Simulation summary

We ran r2SCAN meta-GGA on La2Cu5Al12 (R-3m) and found that its N_5d(E_F) of La in states/(eV·La atom) is 0.51, its N_4f(E_F) of La in states/(eV·La atom) is 0.21, its N_3d(E_F) of Cu in states/(eV·Cu atom) is 0.093 and its N_3p(E_F) of Al in states/(eV·Al atom) is 0.26.

When RbThSe₂Cl (P2₁/m, monoclinic) is calculated with r²SCAN+rVV10, the occupied Se 4p band center relative to the valence band maximum is -0.96 eV, the Cl 3p orbital occupancy per atom is 5.5 and the occupied Cl 3p band center relative to the valence band maximum is -2.46 eV.